TlAlPAs (R3m, rhombohedral), lattice fixed to that of InAlPAs by LDA -> mean nearest-neighbor separation 2.439 angstrom, mean bond length between the Tl site and its 4 nearest neighbours 2.558 angstrom
ordered SnS0.5Te0.5 (P4/mmm, tetragonal), lattice fixed to that of Pb2STe by GGA-PBE -> mean nearest-neighbor separation 3.157 angstrom, mean bond length between the Sn site and its 6 nearest neighbours 3.162 angstrom
PtGe (F-43m), on the lattice of SnGe by GGA-PBEsol -> mean nearest-neighbor separation 2.647 angstrom, mean bond length between the Pt site and its 4 nearest neighbours 2.647 angstrom
Pb2OSe (P-4m2, tetragonal), lattice fixed to that of Pb2OS by rev-vdW-DF2 -> mean nearest-neighbor separation 2.715 angstrom, mean bond length between the Se site and its 4 nearest neighbours 2.715 angstrom
ordered W0.25Mo0.75S2 (Imm2, orthorhombic), -1.5% (010) biaxial strain, out-of-plane dimension fixed by PBE+D3(BJ) -> mean nearest-neighbor separation 2.391 angstrom, shortest bond length from Mo to its first coordination sphere 2.389 angstrom, largest Mo–ligand distance in the first coordination shell 2.395 angstrom
La2Mn2I (P-6m2, hexagonal), strained +1.5% in shear between [1-100] and [0001] by GGA-PBEsol -> mean nearest-neighbor separation 2.795 angstrom, shortest bond length from I to its first coordination sphere 3.385 angstrom, largest I–ligand distance in the first coordination shell 3.444 angstrom
strontium aluminum tantalate (P4/mmm, tetragonal), strained +3.6% in shear between [001] and [100] by GGA-PBE -> mean nearest-neighbor separation 2.098 angstrom, shortest bond length from Sr to its first coordination sphere 2.584 angstrom, largest Sr–ligand distance in the first coordination shell 3.062 angstrom
Fe3PtPd4Ni4 (Pmm2), +2.25% shear strain between [100] and [010] by GGA-PBE -> mean nearest-neighbor separation 2.573 angstrom, shortest bond length from Pd to its first coordination sphere 2.630 angstrom, largest Pd–ligand distance in the first coordination shell 2.787 angstrom
ordered TiS1.5Se0.5, two-dimensional (2D) nanosheet, lattice fixed to that of Hf2S3Se by GGA-PBE -> mean nearest-neighbor separation 2.433 angstrom, thickness between the outermost atoms 2.797 angstrom, mean bond length between the Ti site and its 6 nearest neighbours 2.522 angstrom
MnBi2S4, two-dimensional (2D) nanosheet, biaxial in-plane strain ε = -1% by GGA-PBEsol -> mean nearest-neighbor separation 2.641 angstrom, thickness between the outermost atoms 9.623 angstrom, shortest bond length from S to its first coordination sphere 2.582 angstrom, largest S–ligand distance in the first coordination shell 2.684 angstrom
cesium monosilicide (I41/acd, tetragonal), +2.25% (100) biaxial strain, out-of-plane dimension fixed by GGA-PBEsol -> mean nearest-neighbor separation 3.073 angstrom, shortest bond length from Si to its first coordination sphere 2.431 angstrom, largest Si–ligand distance in the first coordination shell 2.443 angstrom
SnSSe, two-dimensional (2D) nanosheet, +2.4% uniaxial strain along the shortest lattice vector, other dimensions fixed by r²SCAN -> mean nearest-neighbor separation 2.622 angstrom, thickness between the outermost atoms 3.006 angstrom, shortest bond length from S to its first coordination sphere 2.590 angstrom, largest S–ligand distance in the first coordination shell 2.630 angstrom